Simulation summary

Formula	Space group	Theory	Remark	Energy of mixing ΔE_mix (reference states: CsCl and KCl, both in space group Pm-3m) [meV per atom]
Cs₃KCl₄ (cesium potassium chloride)	Im-3m, cubic	DFT-PBE	doubtful: the cell and its end members may not have kept one structure	20.19